* La₂Pt₂O₇ (space group Fd3̄m): the study of doping limits (r²SCAN, against HSE06's band edges) p-type Fermi-level pinning energy above the valence-band maximum -0.60 eV